Calculated properties

gaseous Pd(MeCp)(allyl)⁺, doublet, cation of: (allyl)(methylcyclopentadienyl)palladium | ωB97X-D3(BJ) | minimum center–ligand bond length r(Pd–C) 2.136 Å | largest Pd–C separation between centre and ligand 2.313 Å | MeCp-Pd-allyl angle 171 degrees